GGA-PBEsol predicts that intermetallic ZrPtIn (P6̄2m) has a mean atomic volume of 19 Å3/atom.
sX-LDA gives Al₃PAs₂ (P6₃mc) (-2% axial strain in the [11̄00] direction) a calculated minimum direct energy gap of 2.215 eV.
GGA-PBEsol predicts that In₂AlP₂Bi (P3̄m1) (remark: without LO-TO splitting) has a highest Γ-point phonon frequency of 280 cm-1.
SG4 predicts that Ti (P6/mmm) (uniaxially strained by +2.4% along [11̄00], zero transverse strain) has an average band velocity magnitude at EF of 2.101 10⁵ m/s, an E_strained − E_unstrained of 4.719 meV per atom and an applied uniaxial stress (σ > 0 for tension) of 4.709 GPa.
r²SCAN predicts that ZnGeAs₂ (R3m) has a DOS within ~0.2 eV of EF of 0.126 states/eV per atom.
r²SCAN+rVV10 gives Cd2MnICl5 (Cm) (remark: doubtful) an orientationally averaged effective hole mass (harmonic average) of 1.380 mₑ.
DD-r²SCANH predicts that Pb₂Sn₂S₂TeSe (Pm) has a calculated minimum direct energy gap of 1.301 eV.
MACE-MPA-0 (machine-learned potential) gives WH (tungsten hydride) (P6₃/mmc) ((0001) biaxial strain, ε∥ = -4.5%, ε⊥ = 0) a lowest optical phonon frequency at Γ (imaginary shown as negative) of 121.6 cm-1.
HSE gives intermetallic LaCo₃Pd₂ (Cmmm) a calculated band gap Eg of 0.0 eV.
DFT-LDA gives intermetallic Mn₃Ir (Pm3̄m) (remark: doubtful) a mean atomic volume of 11 Å3/atom.
HSE gives BAl₄Sb₅ (Cm) a longitudinal wave speed cL in a polycrystal of 4.997 km/s, a vt (polycrystal) of 2.899 km/s and a Debye temperature derived from elastic moduli of 320.1 K.
PET-MAD-S 1.6 (machine-learned potential) predicts that TaAl (I41/amd) has a mean atomic volume of 17 Å3/atom.
r²SCAN0 predicts that FeTaO₄ (iron tantalum oxide) (I4̄m2) has a magnetic moment per atom of 0.0 μB/atom.
r²SCAN predicts that Cu₂CdTiS₄ (copper cadmium titanium sulfide) (I4̄2m) has an enthalpy of formation of -0.9 eV/atom.
HSE predicts that In₂SiBi₂ (C2/m) has an enthalpy of formation of 0.3 eV/atom.
r²SCAN predicts that AuSr₂O₂I (R3̄m) has a theoretical density of 5.914 g/cm^3, a mean nearest-neighbour distance of 2.395 Å, a lattice constant a of 4.127 Å, a unit-cell parameter c of 30.34 Å and an average distance from the I site to its 18 nearest neighbors of 3.822 Å.